hybrid DFT (HSE06) gives BaTa2Se4 (Pbcm, no. 57) (remark: with spin-orbit coupling) an energy relative to competing phases of 41 meV per atom.
DFT (r2SCAN) gives W7N (Amm2) an energy relative to competing phases of 82 meV per atom and a N(E_F) of 0.46 per eV per atom.